With HSE06 hybrid DFT, we obtain for an yttrium–vacancy defect pair (Y<sub>Al</sub>–V<sub>O</sub>) in sapphire (Al<sub>2</sub>O<sub>3</sub>) (charge -1, spin 1/2, about C1 symmetry, nucleus: O with 3 Al at 1.80 to 1.92 Å and 1 Y at 2.27 Å, 2.27 Å from the atom with the most spin) a ¹⁷O HFC principal value A<sub>ii</sub> (lowest in magnitude) of -16.5 MHz, a ¹⁷O A-tensor eigenvalue of intermediate magnitude of -17.0 MHz, a largest-magnitude principal value of the ¹⁷O hyperfine tensor of -31.2 MHz and a core-polarization contribution to the ¹⁷O isotropic hyperfine coupling constant of 2.65 MHz.
Calculations on a Si atom (bonded to 4 O at 1.59 to 1.72 Å; 3.8 Å from the defect's centre; 1.7 Å into the amorphous SiO2 from the interface) at an O vacancy with added H (charge +3; 0.9 Å into the amorphous HfO2 from the interface) in a stack of amorphous HfO<sub>2</sub> on an amorphous SiO<sub>2</sub> substrate with HSE06 ΔSCF (remark: atoms' shifts narrowly missed their lab check; one small model of the interface; includes a wider rearrangement of the stack; atoms move off their sites; the passivant doesn't stay bonded at the defect; the frozen core made Si's shifts 12% too large in test molecules) yield a Si 2p core-level shift relative to the same atom in the defect-free structure of 1.77 eV.
With ωB97X-D3(BJ), we obtain for the TaCl<sub>5</sub>···CH<sub>3</sub>SH precursor complex on the gas-phase protolysis pathway to Ta(CH<sub>3</sub>S)Cl<sub>4</sub> + HCl (singlet state) a d(H–Cl) for the bond formed by the reaction of 2.90 angstrom and a Mayer bond order (MBO) of the H–Cl bond created during the reaction of 0.00.
Calculations on a nitrogen–zirconium defect pair (N<sub>O</sub>–Zr<sub>Hf</sub>) in HfO<sub>2</sub> in #29 (charge 0, spin 1/2, on the O site with 3 Hf at a mean 2.10 Å, about C1 symmetry, nucleus: Hf with 6 O at 2.04 to 2.26 Å and 1 N at 2.18 Å, 2.18 Å from the atom with the most spin) with r2SCAN on HSE06 geometries (remark: the electron may be partly the host's own) yield an integrated spin magnetization in the atom's Voronoi volume of -0.007 electrons.
Calculations on a manganese substitutional on titanium (Mn<sub>Ti</sub>) in rutile TiO<sub>2</sub> (charge -2, spin 5/2, about D2h symmetry) with HSE06 hybrid DFT yield a N↑ − N↓ summed over all Mn atoms of 4.51 electrons, a N↑ − N↓ summed over all O atoms of 0.22 electrons and a N↑ − N↓ summed over all Ti atoms of 0.27 electrons.
With r2SCAN meta-GGA, we obtain for vacancy-mediated vanadium diffusion in TiSi<sub>2</sub> in #63 (Ti-site substitution plus Ti vacancy, a < c < b cell convention) (remark: not checked against measurements; an upper bound; activation energies built on it missed their lab check) a diffusion barrier along [001] of 4.98 eV, an upper bound on the migration barrier within the (010) plane of 5.53 eV, an upper bound on the migration barrier for three-dimensional diffusion of 6.56 eV and a peak energy of the highest impurity–vacancy exchange step, measured from the most strongly bound impurity–vacancy pair of 4.67 eV.
Calculations on an O atom (neighbours Ga at 1.77 Å (which has 3 O), Zn at 1.98 Å (4 O), Zn at 2.04 Å (4 O); 3.35 Å from the defect) at an O vacancy (charge +2; the missing O was bonded to 1 Ga and 2 Zn; nearest metals Zn at 1.7 Å, Ga at 2.6 Å, Zn at 3.1 Å, Zn at 3.2 Å and Ga at 3.3 Å) in a-GaZnO (Ga:Zn = 1:2) (1 eV broadening applied, energy calibrant: measured ZnO peak) with r2SCAN with a full core hole (remark: such values missed their lab check; a learned potential made the glass) yield an O K-edge XAS peak position (5th of 5 peaks) of 545.5 eV.
Calculations on an O atom (in a molecule with no bond to the surface; bonded to C; accepting 2 H bonds from O) of intact adsorbed HCHO on amorphous SiO2 with 4.1 OH per nm² (coverage 0.69 per nm²) with HSE06 ΔSCF on r2SCAN+rVV10 geometries (remark: its lab check passed, but had no case like this; one small patch, and a learned potential made the glass; the surface is metastable, as it has a lower form; at best metastable, as a reacted form is lower; less sure, as electrons probably drifted into a level that the hole pulls down) yield an O 1s BE (vs. E<sub>vac</sub> of the adsorbate-free surface, one-point calibration to experiment) of 539.69 eV and an O 1s CLS relative to the substrate component of 1.52 eV.